Calculated properties

| Crystal | Space group | Case | Method | Remark | ΔE$_{sub}$ [eV] |
|---|---|---|---|---|---|
| Zn3Ga2Se6 | R3 | In substituting for Zn, 1 in 9 | r2SCAN meta-GGA | - | 1.58 |
| orthorhombic Sc$_{2}$Pt$_{3}$IrGe$_{4}$ | C222 | Al substitutional on Ge (site 1 of 3), 1 in 12 | r2SCAN meta-GGA | - | -1.19 |
| α-copper indium selenide | - | Au substitutional on Cu, 1 in 8 | PET-OMAD-S (machine-learned potential) | - | 0.70 |
| zinc-blende GaP | F-43m | B substituting for Ga, 1 in 27 | HSE06 hybrid DFT | - | 1.44 |
| monoclinic Nb$_{6}$C$_{5}$ | C2/m | vanadium substitutional on Nb (site 1 of 2), 1 in 18 | r2SCAN meta-GGA | - | 0.51 |
| hexagonal SnSSe | P6$_{3}$mc | Cl substitutional on S, 1 in 8 | r²SCAN+D3(BJ) | - | -0.29 |
| hexagonal Ti$_{3}$Ir$_{2}$In$_{3}$ | P$\bar{6}$2m | Sc substitutional on Ti, 1 in 9 | r²SCAN+SOC | doubtful: it includes the strain energy of another functional's geometry | -0.38 |
| monoclinic InSbS | C2/m | Te substitutional on S, 1 in 12 | rVV10 | - | 0.72 |
| Sc3IrO6 | R-3 | Y substituting for Sc, 1 in 12 | DFT-LDA | doubtful: it includes the strain energy of another functional's geometry | 0.18 |
| chalcopyrite CuBSe$_{2}$ | - | Ru substitutional on Cu, 1 in 8 | DFT-LDA | doubtful: it includes the strain energy of another functional's geometry | 2.78 |
| orthorhombic La$_{4}$Pt$_{3}$Zn | Pmm2 | Cd substitutional on Zn, 1 in 4 | GGA-PBEsol | - | 0.21 |
| WPt | Amm2 | Pd substituting for Pt (next to 4 Pt and 8 W), 1 in 18 | HSE06 hybrid DFT | - | 0.58 |
| Ca6Sn2NS | Fm-3m | Sr substituting for Ca, 1 in 18 | PET-OMAD-S (machine-learned potential) | - | 0.31 |
| Cs2CuAuCl6 | I4/mmm | O substituting for Cl (next to 1 Au), 1 in 18 | r2SCAN meta-GGA | - | 1.27 |
| orthorhombic Cu$_{4}$Sn$_{3}$Bi | Pmm2 | Cd substitutional on Bi, 1 in 4 | DFT-LDA | doubtful: it includes the strain energy of another functional's geometry | -0.16 |
| tetragonal MgLaZnIn$_{2}$ | I$\bar{4}$m2 | Ag substitutional on In, 1 in 10 | PET-MAD-S 1.6 (machine-learned potential) | - | 0.35 |